First-principles data

r2SCAN-L predicts that Ni7Ag (Fm-3m) (on the lattice of Pd7Ag) has a theoretical bandgap energy of 0.00 eV. r2SCAN meta-GGA gives HgZn4Se2Te3 (R3m) an enthalpy of formation of -0.54 eV atom⁻¹. r2SCAN meta-GGA gives tetragonal Cr₂La₂O₃S₂ (I4/mmm) (remark: not the ground state) a theoretical density of 5.509 g/cm3, a mean nearest-neighbor separation of 2.322 Å, a cell length a of 4.069 Å, a unit cell dimension c of 17.98 Å and a mean distance d_avg of the 2 nearest atoms from the Cr site of 2.035 Å. rVV10 gives CaAu2F8 (C2/m) a lowest zone-center optical phonon frequency (negative if imaginary) of -26.37 cm-1.